tetragonal Cd$_4$OS$_3$(102) in No. 121 / DFT-r2SCAN / valence band maximum below the vacuum level: 6.2 eV
WSeS/MoS$_2$ van der Waals heterostructure / r2SCAN+rVV10 with HSE06 band edges / CBO (top layer − the bottom layer): 0.158 eV
hexagonal TaB$_2$(10$\bar{1}$1) grown on fcc Al(110), fit 3 / r2SCAN+rVV10 / interface separation energy: 2.15 J/m2 / shortest distance across the interface: 2.14 Å / Φ(film) − Φ(substrate): 0.248 eV
tetragonal Nb$_5$Te$_4$(100)/hexagonal WSe$_2$(0001) Schottky contact / r2SCAN+rVV10 with HSE06 band edges (remark: this method failed a lab check: a barrier's change between two metals on one substrate) / barrier height Φ$_{Bn}$: 0.459 eV / barrier height Φ$_{Bp}$: 0.957 eV
α-Ti$_3$AlC$_2$(0001) grown on rhombohedral PdCoO$_2$(01$\bar{1}$5) / r2SCAN+rVV10 / interface separation energy: 4.90 J/m2 / shortest distance across the interface: 1.90 Å / Φ(film) − Φ(substrate): -1.11 eV
pyrite-type PdSb$_2$(111)/α-B$_6$O(10$\bar{1}$1) Schottky contact, fit 2 / r2SCAN+rVV10 with HSE06 band edges (remark: this method failed a lab check: a barrier's change between two metals on one substrate) / barrier height Φ$_{Bn}$: 1.98 eV / barrier height Φ$_{Bp}$: 0.822 eV
LiTaO$_3$(11$\bar{2}$0) (lithium niobate type) with a Pd(111) overlayer / r2SCAN+rVV10 / interface spacing: 1.72 Å
hexagonal Hf(0001)/cubic ZnS(110) Schottky contact / r2SCAN+rVV10 with HSE06 band edges (remark: this method failed a lab check: a barrier's change between two metals on one substrate) / barrier height Φ$_{Bn}$: 0.774 eV / barrier height Φ$_{Bp}$: 2.63 eV
monoclinic Co$_2$Al$_9$(001)/stannite Cu$_2$CdSnTe$_4$(001) Schottky contact / r2SCAN+rVV10 with HSE06 band edges (remark: this method failed a lab check: a barrier's change between two metals on one substrate) / barrier height Φ$_{Bn}$: 0.385 eV / barrier height Φ$_{Bp}$: 0.128 eV
scheelite CaWO$_4$(112) grown on monoclinic LaVO$_4$(001) / r2SCAN+rVV10 / interface separation energy: 0.906 J/m2 / shortest distance across the interface: 2.26 Å / dipole-induced potential shift at the interface: 0.370 eV
hexagonal CaIn$_2$P$_2$(0001)/cubic SrF$_2$(111) / r2SCAN+rVV10 with HSE06 band edges / VBO (film − the substrate): 5.29 eV / CBO (film − the substrate): -2.64 eV
P6/mmm AlB2(10-11) on I-42m Cu2HgSiTe4(110), fit 3 / r2SCAN+rVV10 / shortest distance across the interface: 2.04 Å / dipole-induced potential shift at the interface: -0.391 eV
amorphous Al$_2$O$_3$ with a NbNi overlayer / DFT-r2SCAN (remark: a learned potential made the glass; this method failed a lab check: effective work function on HfO₂) / effective work function (EWF): 3.90 eV
CdPSe$_3$/WTeSe van der Waals heterostructure / HSE06 with r2SCAN's spin-orbit shift / calculated bandgap of the bottom layer: 1.49 eV / calculated bandgap of the top layer: 2.37 eV
tetragonal Hf$_5$Te$_4$(110) grown on tetragonal InGaSb$_2$(100) [zincblende (110)] / r2SCAN+rVV10 / shortest distance across the interface: 2.92 Å / dipole-induced potential shift at the interface: -0.829 eV
Fm-3m LuS(100) on Cmcm InVO4(010), fit 2 / r2SCAN+rVV10 (remark: this method failed a lab check: work of separation) / interface separation energy: 2.22 J/m2